Relaxed structures from a DFT study of interstitial Zn at the Sb core of the 90° Shockley partial in GaSb (F-43m)

They can include metastable forms and reference structures, such as a clean host or a free molecule. Learned potentials proposed many of the starting structures, and made any amorphous part.

The defect in the dipole's cell (Ga288Sb288Zn, charge -2), relaxed in r2SCAN:
577
Lattice="21.2393 -21.3152 0.0118 23.7565 21.3152 -0.032 0 0 17.3492" pbc="T T T"
Sb 22.107 -18.216 0.035
Ga 24.582 -17.312 0.026
Sb 16.954 -14.656 0.024
Sb 24.476 -14.655 0.015
Ga 19.46 -13.766 0.018
Ga 26.942 -13.715 0.003
Sb 11.869 -11.121 0.009
Sb 19.439 -11.103 0.012
Ga 21.949 -10.215 0.005
Sb 21.992 -7.557 0.005
Ga 16.984 -6.665 0.001
Ga 24.499 -6.656 -0.005
Ga 31.921 -6.696 -0.008
Ga 9.308 -6.628 0.016
Sb 9.22 -3.962 0.022
Sb 24.626 -4 -0.004
Ga 34.454 -3.31 0.024
Ga 4.166 -3.104 0.032
Ga 19.664 -3.127 -0.003
Sb 20.015 -0.479 -0.007
Sb 41.432 -0.477 0.05
Ga 38.978 0.504 -0.005
Sb 22.835 3.088 -0.013
Sb 15.501 3.226 -0.006
Ga 17.981 4.039 -0.009
Ga 40.807 3.995 -0.016
Sb 25.486 6.655 -0.016
Ga 20.541 7.549 -0.007
Ga 28.007 7.545 -0.022
Ga 35.615 7.492 0.003
Sb 20.576 10.194 -0.002
Sb 28.056 10.208 -0.016
Ga 23.061 11.098 -0.008
Ga 30.575 11.095 -0.02
Sb 23.036 13.751 -0.001
Sb 30.558 13.764 -0.016
Ga 18.075 14.558 -0.018
Ga 25.526 14.65 -0.004
Sb 25.432 17.305 0.002
Ga 20.438 18.175 0.006
Sb 3.814 -0.447 0.129
Ga 8.607 0.431 0.081
Ga 1.285 0.45 0.093
Sb 38.323 3.076 0.052
Sb 34.954 -0.721 0.271
Ga 14.937 0.666 0.344
Ga 12.653 0.659 1.346
Sb 37.505 -0.701 1.828
Sb 13.233 -3.875 2.003
Sb 11.864 3.151 2.021
Sb 30.62 -11.085 2.136
Ga 28.219 -6.652 2.15
Ga 13.175 -6.567 2.095
Sb 28.326 -4 2.149
Ga 38.013 -3.285 2.135
Ga 15.862 -3.062 2.142
Ga 30.825 -3.114 2.15
Sb 31.036 -0.463 2.096
Ga 26.231 0.456 2.129
Ga 33.505 0.457 2.133
Sb 26.589 3.104 2.142
Zn 36.794 3.832 2.092
Ga 29.147 3.981 2.114
Ga 7.024 4.059 2.127
Ga 14.274 4.144 2.126
Sb 29.266 6.651 2.138
Ga 31.813 7.509 2.125
Ga 9.407 7.602 2.093
Sb 16.859 10.17 2.143
Sb 31.855 10.201 2.14
Sb 18.35 -18.235 2.186
Ga 20.844 -17.318 2.206
Sb 20.723 -14.666 2.187
Sb 28.181 -14.617 2.153
Ga 15.58 -13.829 2.173
Ga 23.22 -13.768 2.181
Sb 15.637 -11.136 2.174
Sb 23.192 -11.112 2.172
Ga 33.115 -10.26 2.152
Ga 10.617 -10.181 2.182
Ga 18.157 -10.234 2.182
Ga 25.683 -10.2 2.169
Sb 18.211 -7.558 2.188
Sb 33.107 -7.633 2.156
Sb 10.636 -7.48 2.177
Sb 25.723 -7.55 2.164
Ga 35.609 -6.873 2.179
Ga 20.74 -6.676 2.176
Sb 35.601 -4.263 2.182
Sb 5.472 -3.975 2.203
Sb 20.871 -4.013 2.183
Ga 23.4 -3.107 2.165
Ga 7.977 -3.026 2.237
Sb 23.695 -0.455 2.173
Sb 16.409 -0.444 2.237
Ga 18.903 0.424 2.193
Ga 42.545 0.445 2.245
Sb 34.207 3.014 2.156
Sb 4.592 3.096 2.18
Sb 19.136 3.08 2.159
Ga 21.631 3.983 2.162
Sb 36.842 6.509 2.155
Sb 21.755 6.64 2.159
Sb 14.341 6.755 2.152
Ga 16.843 7.541 2.151
Ga 24.253 7.548 2.155
Sb 24.304 10.208 2.16
Ga 19.332 11.075 2.164
Ga 26.809 11.106 2.156
Sb 19.303 13.72 2.17
Sb 26.797 13.768 2.162
Ga 21.776 14.626 2.167
Ga 29.304 14.675 2.161
Sb 21.678 17.277 2.177
Ga 24.144 18.183 2.169
Sb 23.808 20.839 2.2
Ga 5.114 0.457 2.275
Sb 7.699 -0.36 2.425
Sb 12.671 -0.389 3.873
Ga 12.087 -2.986 4.227
Ga 10.663 4.109 4.22
Sb 10.647 6.737 4.242
Sb 16.866 -14.756 4.34
Sb 24.475 -14.656 4.346
Ga 19.402 -13.841 4.349
Ga 26.954 -13.749 4.336
Sb 19.408 -11.162 4.344
Sb 26.919 -11.097 4.331
Ga 21.923 -10.253 4.34
Ga 14.375 -10.188 4.329
Ga 29.404 -10.199 4.311
Sb 21.981 -7.587 4.337
Sb 29.424 -7.554 4.319
Sb 14.408 -7.489 4.305
Ga 24.486 -6.669 4.331
Ga 31.918 -6.698 4.321
Sb 31.981 -4.05 4.32
Sb 39.241 -4.053 4.349
Sb 24.619 -4.011 4.329
Ga 34.472 -3.221 4.318
Ga 19.621 -3.107 4.348
Ga 27.127 -3.098 4.317
Sb 34.555 -0.549 4.308
Sb 41.247 -0.511 4.346
Sb 27.402 -0.446 4.313
Ga 37.06 0.35 4.283
Ga 29.911 0.471 4.29
Sb 38.034 2.933 4.33
Sb 15.424 3.093 4.27
Sb 22.844 3.089 4.33
Sb 30.341 3.105 4.319
Sb 8.199 3.224 4.328
Ga 32.924 3.943 4.293
Ga 40.723 3.864 4.305
Ga 17.915 3.961 4.322
Ga 25.366 4.001 4.317
Sb 18.033 6.613 4.317
Sb 33.044 6.622 4.318
Sb 25.5 6.664 4.321
Ga 20.519 7.518 4.327
Ga 35.598 7.489 4.298
Ga 13.122 7.598 4.321
Ga 28.023 7.561 4.311
Sb 13.118 10.219 4.317
Sb 20.56 10.173 4.328
Sb 28.082 10.232 4.319
Ga 15.631 11 4.32
Ga 23.047 11.08 4.33
Ga 30.607 11.139 4.31
Sb 15.626 13.618 4.32
Sb 23.021 13.737 4.336
Sb 30.625 13.827 4.319
Ga 18.059 14.609 4.335
Ga 25.513 14.625 4.329
Sb 25.41 17.278 4.332
Sb 22.123 -18.227 4.361
Ga 24.598 -17.307 4.362
Sb 11.863 -11.125 4.354
Ga 16.953 -6.631 4.354
Ga 9.394 -6.511 4.355
Sb 17.047 -3.956 4.364
Sb 9.424 -3.8 4.362
Ga 4.134 -3.126 4.362
Sb 3.782 -0.466 4.37
Sb 19.963 -0.458 4.428
Ga 1.271 0.437 4.367
Ga 15.156 0.418 4.389
Ga 22.502 0.438 4.37
Ga 20.462 18.181 4.363
Ga 8.809 0.661 4.695
Ga 11.085 0.652 5.699
Ga 39.585 1.113 5.934
Sb 11.813 3.145 6.369
Ga 9.417 7.577 6.43
Sb 18.287 -18.313 6.537
Ga 20.821 -17.359 6.514
Sb 20.7 -14.695 6.518
Sb 28.178 -14.613 6.517
Ga 15.599 -13.852 6.515
Ga 23.207 -13.79 6.513
Sb 15.629 -11.153 6.492
Sb 23.18 -11.127 6.509
Sb 30.623 -11.102 6.471
Ga 18.154 -10.254 6.507
Ga 33.108 -10.252 6.491
Ga 10.613 -10.179 6.518
Ga 25.674 -10.211 6.495
Sb 18.216 -7.58 6.501
Sb 25.714 -7.556 6.499
Sb 33.103 -7.629 6.488
Sb 10.634 -7.482 6.524
Ga 35.607 -6.875 6.481
Ga 20.743 -6.689 6.504
Ga 28.21 -6.655 6.488
Ga 13.17 -6.57 6.493
Sb 35.593 -4.262 6.463
Sb 5.447 -4.013 6.516
Sb 20.878 -4.027 6.5
Sb 28.314 -4.002 6.491
Sb 13.222 -3.877 6.483
Ga 7.939 -3.058 6.511
Ga 23.408 -3.117 6.5
Ga 30.811 -3.117 6.485
Sb 23.736 -0.467 6.514
Sb 31.015 -0.461 6.496
Ga 42.596 0.325 6.492
Ga 33.505 0.408 6.488
Ga 26.244 0.466 6.499
Sb 34.143 3.02 6.496
Sb 4.591 3.107 6.518
Sb 19.11 3.073 6.501
Sb 26.576 3.114 6.499
Ga 36.791 3.822 6.521
Ga 14.297 4.005 6.457
Ga 21.62 3.97 6.497
Ga 29.116 4.011 6.493
Ga 7.034 4.067 6.522
Sb 36.821 6.54 6.503
Sb 21.749 6.631 6.495
Sb 14.321 6.655 6.473
Sb 29.253 6.674 6.492
Ga 16.818 7.497 6.485
Ga 24.252 7.534 6.493
Ga 31.791 7.551 6.481
Sb 16.854 10.132 6.486
Sb 24.3 10.194 6.495
Sb 31.844 10.229 6.49
Ga 19.325 11.061 6.493
Ga 26.806 11.087 6.492
Sb 19.301 13.712 6.498
Sb 26.785 13.747 6.495
Ga 21.776 14.623 6.51
Ga 29.29 14.643 6.487
Sb 21.687 17.279 6.531
Ga 24.167 18.167 6.514
Sb 23.902 20.825 6.546
Ga 38.009 -3.304 6.566
Ga 15.814 -3.02 6.557
Sb 7.357 -0.44 6.614
Ga 4.882 0.447 6.57
Ga 18.665 0.432 6.59
Sb 16.062 -0.359 6.743
Sb 37.466 -0.714 6.856
Sb 11.08 -0.418 8.203
Sb 34.856 -0.711 8.425
Ga 29.402 -10.204 8.639
Sb 14.443 -7.542 8.637
Sb 31.965 -4.077 8.645
Ga 34.462 -3.316 8.624
Ga 11.72 -3.013 8.553
Ga 10.677 4.092 8.557
Sb 10.637 6.72 8.6
Ga 13.12 7.568 8.636
Sb 13.115 10.197 8.64
Ga 15.621 11.001 8.648
Sb 15.613 13.623 8.642
Sb 22.104 -18.229 8.695
Ga 24.579 -17.315 8.688
Sb 16.932 -14.681 8.686
Sb 24.473 -14.659 8.682
Ga 19.447 -13.785 8.689
Ga 26.94 -13.719 8.672
Sb 11.864 -11.119 8.694
Sb 19.428 -11.119 8.682
Sb 26.911 -11.078 8.667
Ga 14.39 -10.226 8.664
Ga 21.94 -10.226 8.678
Sb 21.985 -7.565 8.679
Sb 29.424 -7.562 8.651
Ga 16.981 -6.669 8.673
Ga 24.494 -6.661 8.673
Ga 31.918 -6.716 8.657
Ga 9.308 -6.628 8.694
Sb 39.242 -4.121 8.738
Sb 9.222 -3.963 8.699
Sb 17.108 -4.005 8.669
Sb 24.62 -4.003 8.676
Ga 4.174 -3.113 8.704
Ga 19.661 -3.128 8.675
Ga 27.131 -3.092 8.668
Sb 20.015 -0.48 8.678
Sb 41.306 -0.479 8.719
Sb 27.401 -0.439 8.689
Ga 22.535 0.436 8.677
Ga 29.91 0.477 8.689
Sb 38.261 3.042 8.68
Sb 8.262 3.107 8.66
Sb 22.835 3.087 8.672
Sb 30.35 3.112 8.67
Sb 15.504 3.228 8.669
Ga 17.984 4.039 8.668
Ga 25.357 3.995 8.678
Ga 32.93 3.974 8.661
Ga 40.791 3.97 8.676
Sb 33.034 6.644 8.665
Sb 18.059 6.67 8.663
Sb 25.488 6.655 8.67
Ga 28.009 7.544 8.674
Ga 35.586 7.494 8.674
Ga 20.542 7.551 8.661
Sb 20.575 10.197 8.662
Sb 28.056 10.207 8.67
Ga 23.063 11.092 8.665
Ga 30.575 11.092 8.672
Sb 23.039 13.744 8.672
Sb 30.559 13.762 8.667
Ga 18.07 14.555 8.683
Ga 25.531 14.637 8.67
Sb 25.442 17.29 8.679
Ga 20.424 18.178 8.696
Sb 3.834 -0.454 8.799
Ga 1.313 0.443 8.76
Ga 8.611 0.428 8.756
Ga 38.729 0.414 8.88
Ga 14.938 0.668 9.017
Ga 12.654 0.661 10.019
Sb 13.232 -3.876 10.678
Ga 33.774 0.413 10.654
Sb 11.863 3.152 10.697
Sb 28.18 -14.616 10.824
Ga 23.232 -13.76 10.849
Sb 15.643 -11.128 10.845
Sb 23.201 -11.104 10.844
Sb 30.621 -11.085 10.807
Ga 33.116 -10.26 10.823
Ga 25.692 -10.193 10.842
Sb 33.112 -7.632 10.825
Sb 25.735 -7.541 10.838
Ga 35.615 -6.871 10.82
Ga 13.175 -6.568 10.768
Ga 28.234 -6.643 10.824
Sb 35.617 -4.264 10.797
Sb 28.351 -3.989 10.825
Ga 15.86 -3.063 10.816
Ga 23.404 -3.103 10.85
Ga 30.857 -3.098 10.816
Sb 31.209 -0.453 10.781
Ga 42.566 0.461 10.84
Sb 34.269 3.033 10.784
Sb 4.588 3.098 10.848
Sb 19.132 3.081 10.838
Ga 21.625 3.986 10.841
Ga 7.021 4.059 10.796
Ga 14.273 4.145 10.802
Sb 21.752 6.642 10.832
Sb 36.869 6.552 10.839
Sb 29.263 6.655 10.849
Sb 14.339 6.756 10.83
Ga 16.84 7.545 10.832
Ga 24.25 7.55 10.836
Ga 9.406 7.602 10.764
Sb 16.856 10.174 10.83
Sb 24.303 10.208 10.837
Sb 31.854 10.205 10.845
Ga 19.336 11.058 10.838
Ga 26.807 11.109 10.839
Sb 19.313 13.697 10.85
Sb 26.797 13.769 10.843
Ga 21.779 14.62 10.838
Ga 29.304 14.677 10.841
Sb 21.684 17.272 10.848
Ga 24.148 18.181 10.837
Sb 23.821 20.84 10.845
Sb 18.369 -18.212 10.867
Ga 20.859 -17.307 10.863
Sb 20.738 -14.653 10.854
Ga 15.638 -13.819 10.863
Ga 10.616 -10.179 10.868
Ga 18.167 -10.228 10.855
Sb 18.214 -7.553 10.86
Sb 10.636 -7.479 10.856
Ga 20.744 -6.673 10.852
Sb 5.474 -3.973 10.881
Sb 20.874 -4.01 10.86
Ga 38.022 -3.259 10.922
Ga 7.979 -3.023 10.913
Sb 23.701 -0.451 10.878
Sb 16.402 -0.445 10.914
Ga 18.895 0.425 10.873
Ga 5.119 0.46 10.95
Ga 26.242 0.457 10.883
Sb 26.592 3.106 10.851
Ga 36.912 3.839 10.857
Ga 29.153 3.986 10.87
Ga 31.809 7.514 10.864
Sb 37.506 -0.67 11.147
Sb 7.703 -0.357 11.101
Sb 12.663 -0.387 12.547
Sb 34.985 -0.71 12.717
Ga 34.469 -3.306 12.949
Ga 12.085 -2.985 12.902
Sb 15.418 3.093 12.947
Ga 10.659 4.114 12.894
Sb 10.645 6.743 12.917
Sb 22.123 -18.207 13.033
Ga 24.598 -17.301 13.03
Sb 16.966 -14.663 13.026
Sb 24.48 -14.648 13.019
Ga 19.473 -13.77 13.025
Ga 26.958 -13.745 13.008
Sb 11.875 -11.127 13.028
Sb 19.447 -11.109 13.018
Sb 26.925 -11.093 13.005
Ga 14.386 -10.181 13.006
Ga 21.956 -10.218 13.014
Ga 29.409 -10.197 12.984
Sb 22.004 -7.56 13.011
Sb 29.435 -7.554 12.993
Sb 14.411 -7.485 12.978
Ga 31.927 -6.693 12.989
Ga 16.957 -6.627 13.027
Ga 24.509 -6.65 13.006
Ga 9.393 -6.506 13.033
Sb 31.962 -4.051 13.006
Sb 17.047 -3.954 13.038
Sb 24.647 -3.996 13.003
Sb 9.423 -3.796 13.04
Ga 4.132 -3.116 13.034
Ga 19.621 -3.106 13.024
Ga 27.159 -3.084 13.001
Sb 3.774 -0.457 13.039
Sb 41.451 -0.473 13.025
Sb 27.543 -0.449 12.998
Ga 38.966 0.418 13.029
Ga 1.261 0.454 13.033
Sb 30.433 3.047 13.017
Sb 38.337 3.036 13.002
Sb 22.836 3.093 13.01
Sb 8.193 3.229 13.002
Ga 33.053 3.836 13.032
Ga 17.907 3.963 12.999
Ga 25.357 4.007 13.009
Ga 40.827 3.993 12.999
Sb 18.028 6.615 12.996
Sb 33.087 6.554 13.021
Sb 25.494 6.669 13.004
Ga 20.517 7.511 13.002
Ga 35.618 7.482 13.018
Ga 13.119 7.607 12.997
Ga 28.014 7.571 13.005
Sb 13.117 10.229 12.994
Sb 20.563 10.161 13.002
Sb 28.079 10.24 13.004
Ga 15.622 11.035 12.999
Ga 23.046 11.081 13.005
Ga 30.603 11.148 13.002
Sb 15.614 13.66 12.999
Sb 23.023 13.737 13.009
Sb 30.624 13.834 13.003
Ga 18.081 14.562 13.025
Ga 25.51 14.637 13.005
Sb 25.407 17.293 13.01
Ga 20.449 18.176 13.018
Sb 39.262 -4.117 13.067
Sb 19.954 -0.457 13.106
Ga 15.147 0.418 13.065
Ga 22.488 0.442 13.056
Ga 30.138 0.378 13.097
Ga 8.802 0.667 13.373
Ga 11.08 0.654 14.375
Sb 11.808 3.148 15.043
Sb 30.634 -11.085 15.148
Ga 26.286 0.453 15.142
Ga 14.293 4.008 15.132
Sb 14.318 6.658 15.148
Ga 9.42 7.591 15.107
Sb 18.367 -18.213 15.208
Ga 20.854 -17.312 15.203
Sb 20.737 -14.654 15.2
Sb 28.18 -14.604 15.194
Ga 15.677 -13.777 15.193
Ga 23.232 -13.762 15.192
Sb 15.664 -11.1 15.171
Sb 23.2 -11.104 15.185
Ga 10.617 -10.181 15.192
Ga 18.185 -10.217 15.185
Ga 25.69 -10.195 15.171
Ga 33.119 -10.217 15.167
Sb 18.233 -7.553 15.177
Sb 33.124 -7.588 15.167
Sb 10.635 -7.483 15.196
Sb 25.732 -7.544 15.174
Ga 35.621 -6.78 15.171
Ga 20.759 -6.671 15.178
Ga 13.171 -6.57 15.168
Ga 28.229 -6.646 15.163
Sb 35.613 -4.153 15.167
Sb 5.44 -4.001 15.192
Sb 20.891 -4.014 15.172
Sb 28.347 -4 15.166
Sb 13.22 -3.877 15.157
Ga 38.023 -3.151 15.195
Ga 7.934 -3.051 15.187
Ga 23.421 -3.107 15.169
Ga 15.812 -3.022 15.232
Ga 30.816 -3.025 15.164
Sb 23.762 -0.46 15.17
Sb 31.523 -0.496 15.174
Sb 37.88 -0.479 15.206
Ga 35.331 0.412 15.18
Ga 4.867 0.454 15.246
Ga 42.596 0.459 15.217
Sb 34.496 2.99 15.182
Sb 4.584 3.115 15.194
Sb 19.103 3.071 15.174
Sb 26.602 3.107 15.16
Ga 37.04 3.915 15.195
Ga 21.609 3.973 15.171
Ga 29.157 3.992 15.152
Ga 7.03 4.074 15.198
Sb 21.743 6.633 15.173
Sb 36.929 6.603 15.182
Sb 29.266 6.659 15.16
Ga 16.811 7.51 15.16
Ga 24.242 7.542 15.168
Ga 31.811 7.519 15.16
Sb 16.846 10.147 15.162
Sb 24.296 10.201 15.171
Sb 31.855 10.208 15.161
Ga 19.331 11.034 15.172
Ga 26.798 11.1 15.169
Sb 19.321 13.675 15.179
Sb 26.78 13.759 15.171
Ga 21.781 14.626 15.18
Ga 29.284 14.657 15.163
Sb 21.692 17.282 15.189
Ga 24.157 18.198 15.186
Sb 23.879 20.864 15.208
Sb 7.346 -0.434 15.29
Ga 18.653 0.431 15.264
Sb 16.054 -0.36 15.417
Sb 11.076 -0.417 16.879
Ga 11.718 -3.013 17.228
Ga 30.016 0.39 17.162
Ga 10.676 4.096 17.233
Sb 26.915 -11.074 17.345
Ga 14.392 -10.219 17.344
Ga 29.405 -10.197 17.317
Sb 29.43 -7.557 17.33
Sb 14.445 -7.537 17.314
Sb 31.953 -4.06 17.322
Sb 39.255 -4.121 17.326
Sb 17.11 -4.003 17.343
Ga 27.136 -3.089 17.324
Sb 27.46 -0.447 17.312
Ga 22.535 0.436 17.326
Sb 8.26 3.111 17.335
Sb 30.395 3.05 17.294
Ga 33.001 3.86 17.308
Ga 25.357 3.994 17.324
Sb 33.078 6.57 17.301
Sb 10.637 6.725 17.276
Sb 18.058 6.67 17.332
Ga 13.12 7.577 17.311
Sb 13.115 10.208 17.315
Ga 15.616 11.028 17.324
Sb 15.606 13.657 17.325
